Simulation summary

the reaction HCOOH* → COOH* + H* on Ru(0001) precovered with 0.6 cymene per nm² (1.59 nm² cell, cymene: p-cymene) was studied in optB88-vdW//rev-vdW-DF2 (remark: the same calculation in rev-vdW-DF2 missed its lab check on clean surfaces' barriers; the clean surface's cell may differ in width), where its change in apparent activation energy relative to the clean surface, both measured from the gas phase equals 0.04 eV.

the reaction IrCp(CO)2* → IrCp(CO)* + CO* on Ir(111) precovered with 3.7 NH per nm² (lateral cell area: 1.61 nm²) was studied in RPBE//rev-vdW-DF2 (remark: the layer has a lower arrangement that the search missed; the search may have missed a lower arrangement of the layer; it binds differently on the clean surface), where its change in apparent activation energy relative to the clean surface, both measured from the gas phase equals 1.27 eV.

Within rev-vdW-DF2, the reaction (CH3)2NNH2* → N(CH3)2* + NH2* on Mo(110) precovered with 1.1 PhMe per nm² (lateral cell area: 1.75 nm²) (remark: this method missed its lab check on clean surfaces' barriers; the clean surface's cell may differ in width) is found to have a change in apparent activation energy relative to the clean surface, both measured from the gas phase of 0.22 eV.

Within optB88-vdW//rev-vdW-DF2, the elementary step SiHCl3* → SiHCl2* + Cl* on the Si termination of tetragonal MoSi2(112) at 6.5 nm⁻² Br precoverage (lateral cell area: 1.24 nm²) (remark: the same calculation in rev-vdW-DF2 missed its lab check on clean surfaces' barriers; the layer has a lower arrangement that the search missed; the barrier may be too high, as the path starts above the reactants' lowest state; the surface itself rearranges; counts from the reactant's rearranged layer; the top may be too high, as its layer is in a higher form than the reactant's; it binds differently on the clean surface) is found to have a change in apparent activation energy relative to the clean surface, both measured from the gas phase of 1.72 eV.

Within optB88-vdW//rev-vdW-DF2, AlH(CH3)2* → AlH(CH3)* + CH3* on Br-precovered, Al-terminated Al3Ta(110) (7.2 Br/nm²) (lateral cell area: 1.4 nm²) (remark: the same calculation in rev-vdW-DF2 missed its lab check on clean surfaces' barriers; the layer has a lower arrangement that the search missed; the surface itself rearranges; counts from the reactant's rearranged layer; the top may be too high, as its layer is in a higher form than the reactant's; may include a further rebuilding of the surface; it binds differently on the clean surface) is found to have a change in apparent activation energy relative to the clean surface, both measured from the gas phase of 0.68 eV.

the reaction AlH3(N(CH3)3)* → AlH2(N(CH3)3)* + H* on Rh(111) precovered with 1.9 acac per nm² (1.57 nm² cell, acac: acetylacetonate) was studied in optB88-vdW//rev-vdW-DF2 (remark: the same calculation in rev-vdW-DF2 missed its lab check on clean surfaces' barriers; the clean surface's cell may differ in width), where its change in apparent activation energy relative to the clean surface, both measured from the gas phase equals 0.26 eV.

the reaction NbBr5* → NbBr4* + Br* on Si-terminated NbSi2(10-12) precovered with 13.7 Si per nm² (1.53 nm² cell) was studied in r²SCAN+rVV10//rev-vdW-DF2 (remark: the same calculation in rev-vdW-DF2 missed its lab check on clean surfaces' barriers; the layer has a lower arrangement that the search missed; the barrier may be too high, as the path starts above the reactants' lowest state; the surface itself rearranges; the clean surface was searched harder than the layer), where its change in apparent activation energy relative to the clean surface, both measured from the gas phase equals 1.27 eV.

dissociation of adsorbed Si2Cl6 into 2 SiCl3* on the Si-terminated (111) surface of C54-TiSi2 precovered with 1.7 C6H6 nm⁻² (lateral cell area: 1.82 nm²) was studied in optB88-vdW//rev-vdW-DF2 (remark: the same calculation in rev-vdW-DF2 missed its lab check on clean surfaces' barriers; only an estimate, as no saddle converged; the clean surface's cell may differ in width; the clean surface's value is doubtful), where its change in apparent activation energy relative to the clean surface, both measured from the gas phase equals -0.62 eV.

Within r²SCAN+rVV10//rev-vdW-DF2, the reaction H2* → 2 H* on Ni/Si-terminated NiSi(111) precovered with 6.9 Cl per nm² (1.16 nm² cell) (remark: the same calculation in rev-vdW-DF2 missed its lab check on clean surfaces' barriers; DFT didn't follow the whole path; it binds differently on the clean surface) is found to have a change in apparent activation energy relative to the clean surface, both measured from the gas phase of 0.39 eV.

the reaction Ru(dmbd)(CO)3* → Ru(CH3C(CH2)C(CH2)CH2)(CO)3* + H* on Al-terminated RuAl(100) precovered with 22.3 Ru per nm² (1.61 nm² cell, dmbd: 2,3-dimethylbutadiene) was studied in RPBE//rev-vdW-DF2 (remark: the search may have missed a lower arrangement of the layer; it binds differently on the clean surface), where its change in apparent activation energy relative to the clean surface, both measured from the gas phase equals -3.66 eV.

Within rev-vdW-DF2, the surface reaction Si2Cl6(ads) → 2 SiCl3(ads) on Si-terminated CoSi2(111) with 3.6 CO per nm² coadsorbed (lateral cell area: 1.12 nm²) (remark: this method missed its lab check on clean surfaces' barriers; only an estimate, as no saddle converged; the clean surface's value is doubtful) is found to have a change in apparent activation energy relative to the clean surface, both measured from the gas phase of -0.70 eV.

Within r²SCAN+rVV10//rev-vdW-DF2, the reaction Si2Cl6* → 2 SiCl3* on Si-terminated Mo3Si(110) precovered with 3.0 PF3 per nm² (1.35 nm² cell) (remark: the same calculation in rev-vdW-DF2 missed its lab check on clean surfaces' barriers; the layer rearranges into a higher form than its reference, and a lower one may exist; only an estimate, as no saddle converged; it binds differently on the clean surface; the clean surface's value is doubtful) is found to have a change in apparent activation energy relative to the clean surface, both measured from the gas phase of 0.47 eV.